Computed values

Within r2SCAN+rVV10, an In dangling bond (backed by two P and one O) near the interface of HfO2 on In-terminated InP(001) (0.9 Å into the InP from interface 2, the lower cation-terminated (001) face of InP against HfO2, total charge 0, reaction: In• + H2 → In-H + H) (remark: one path at one site in one model; the released atom ends up bonded, not free; not checked against measurements) is found to have an energy of the initial state relative to the neutral dangling bond alone and H2 in the gas of -0.20 eV, an energy of the transition state relative to the neutral dangling bond alone and H2 in the gas of 1.55 eV, an energy of the final state relative to the neutral dangling bond alone and H2 in the gas of 1.07 eV and a reaction energy from separated reactants to separated products of 2.05 eV.
Within HSE06-D3(BJ)//r2SCAN+rVV10 with a ωB97M-V cluster correction, the reaction Si-H* + GaMe3 → Si-GaMe2* + CH4 (ligand exchange on a hydrogen-ended surface) on Si(111) with each surface Si atom capped by one hydrogen atom (1.15 nm² supercell) (remark: not checked against measurements) is found to have an activation barrier (from the adsorbed state) of 1.46 eV, a transition-state energy (relative to the separated reactants) of 1.01 eV, a reverse barrier (from the adsorbed products) of 2.08 eV and an overall barrier (largest rise from any state to a later one, desorption included) of 1.46 eV.